OH-terminated amorphous Al2O3 (7.2 OH nm⁻²), reaction C2H3O2* + H* → AcOH at a full inhibitor layer of acetic acid (bound by AcOH + OH* → C2H3O2* + H2O; 5.4 per nm²), supercell area of 1.11 nm²; transition-state theory on HSE06-D3(BJ)//r²SCAN+rVV10 (remark: r2SCAN+rVV10 missed its lab check on layers' densities and losses; an unconfirmed saddle; one patch of a glass that a learned potential made; the slab has a lower form; with estimated vibrations); Arrhenius E_a of the forward reaction at 250 °C: 1.82 eV; 250 °C rate constant in the forward direction, as log10(k/s⁻¹): -4.1; log10 k_r (reverse reaction, k_r in s⁻¹) at 250 °C: 8.9
OH-terminated amorphous SiO2 (4.1 OH nm⁻²), reaction C6H15OSi* + H* → C6H16OSi at a full inhibitor layer of butyl(dimethylamino)dimethylsilane (bound by SiMe2(nBu)(NMe2) + H* → SiC6H15* + C2H7N; 2.1 per nm²), supercell area of 1.45 nm²; transition-state theory on rev-vdW-DF2//r²SCAN+rVV10 (remark: r2SCAN+rVV10 missed its lab check on layers' densities and losses; a higher saddle may lie on the way; an unconfirmed saddle; one patch of a glass that a learned potential made; the saddle covers only part of the step; the slab has a lower form; with estimated vibrations); Arrhenius E_a of the forward reaction at 250 °C: 1.88 eV; 250 °C rate constant in the forward direction, as log10(k/s⁻¹): -4.7; log10 k_r (reverse reaction, k_r in s⁻¹) at 250 °C: 11.0
OH-terminated amorphous TiO2 (4.1 OH nm⁻²), reaction C6H11O* + H* → C6H12O at a full inhibitor layer of 3-hexyne (bound by hexyne + H* → C6H11*; 2.7 per nm²), supercell area of 1.46 nm²; transition-state theory on HSE06-D3(BJ)//r²SCAN+rVV10 (remark: r2SCAN+rVV10 missed its lab check on layers' densities and losses; one patch of a glass that a learned potential made); Arrhenius E_a of the forward reaction at 250 °C: 0.85 eV; 250 °C rate constant in the forward direction, as log10(k/s⁻¹): 4.9; log10 k_r (reverse reaction, k_r in s⁻¹) at 250 °C: 12.1; Arrhenius activation energy for desorption of the gaseous product at 250 °C: 1.37 eV; log10 of the rate coefficient for desorption of the gaseous product in s⁻¹ at 250 °C: 5.6
clean molybdenum (110) surface, reaction C4H10N* → C4H9* + HN* at a full inhibitor layer of butylamine (bound by BuNH2 → C4H10N* + ½ H2; 5.9 per nm²), supercell area of 1.54 nm²; transition-state theory on rev-vdW-DF2//r²SCAN+rVV10 (remark: r2SCAN+rVV10 missed its lab check on layers' densities and losses; with estimated vibrations); Arrhenius E_a of the forward reaction at 250 °C: 1.24 eV; 250 °C rate constant in the forward direction, as log10(k/s⁻¹): 1.8; log10 of the forward rate per site in s⁻¹ at 250 °C, ignoring the reverse reaction: 1.8
bare Ru(0001), reaction C2F3O2* → C2F3O* + O* at a full inhibitor layer of CF3COOH (bound by CF3COOH → C2O2F3* + ½ H2; 6.3 per nm²), 1.57 nm² cell; transition-state theory on optB88-vdW//r²SCAN+rVV10 (remark: r2SCAN+rVV10 missed its lab check on layers' densities and losses); Arrhenius E_a of the forward reaction at 250 °C: 1.28 eV; 250 °C rate constant in the forward direction, as log10(k/s⁻¹): 0.8; log10 of the forward rate per site in s⁻¹ at 250 °C, ignoring the reverse reaction: 0.8
amorphous HfO2 with 6.7 OH per nm², reaction C5H7O2* + H* → Hacac at a full inhibitor layer of acetylacetone (enol) (bound by Hacac + OH* → C5H7O2* + H2O; 3.3 per nm²), 1.19 nm² cell; transition-state theory on rev-vdW-DF2//r²SCAN+rVV10 (remark: r2SCAN+rVV10 missed its lab check on layers' densities and losses; one patch of a glass that a learned potential made); Arrhenius E_a of the forward reaction at 250 °C: 1.35 eV; 250 °C rate constant in the forward direction, as log10(k/s⁻¹): 0.6; log10 k_r (reverse reaction, k_r in s⁻¹) at 250 °C: 7.9; Arrhenius activation energy for desorption of the gaseous product at 250 °C: 1.26 eV; log10 of the rate coefficient for desorption of the gaseous product in s⁻¹ at 250 °C: 6.2
a-Si3N4 with an areal density of 4.3 per nm² for NH2 and 4.3 per nm² for NH, reaction C3H8Cl2NSi* + H* → C3H9Cl2NSi at a full inhibitor layer of trichloro(propyl)silane (bound by Si(nPr)Cl3 + H* → SiC3H7Cl2* + HCl; 2.6 per nm²), supercell area of 1.16 nm²; transition-state theory on rev-vdW-DF2//r²SCAN+rVV10 (remark: r2SCAN+rVV10 missed its lab check on layers' densities and losses; its edge-sharing tetrahedra may be unusually reactive; one patch of a glass that a learned potential made; the slab has a lower form); Arrhenius E_a of the forward reaction at 250 °C: 2.58 eV; 250 °C rate constant in the forward direction, as log10(k/s⁻¹): -11.4
OH-terminated amorphous Ta2O5 (4.7 OH nm⁻²), reaction C3H9OSi* + H* → C3H10OSi at a full inhibitor layer of (dimethylamino)trimethylsilane (bound by SiMe3(NMe2) + H* → SiC3H9* + C2H7N; 3.9 per nm²), supercell area of 1.27 nm²; transition-state theory on HSE06-D3(BJ)//r²SCAN+rVV10 (remark: r2SCAN+rVV10 missed its lab check on layers' densities and losses; one patch of a glass that a learned potential made; the slab has a lower form); Arrhenius E_a of the forward reaction at 250 °C: 1.17 eV; 250 °C rate constant in the forward direction, as log10(k/s⁻¹): 1.5; log10 k_r (reverse reaction, k_r in s⁻¹) at 250 °C: 7.4; Arrhenius activation energy for desorption of the gaseous product at 250 °C: 0.80 eV; log10 of the rate coefficient for desorption of the gaseous product in s⁻¹ at 250 °C: 11.7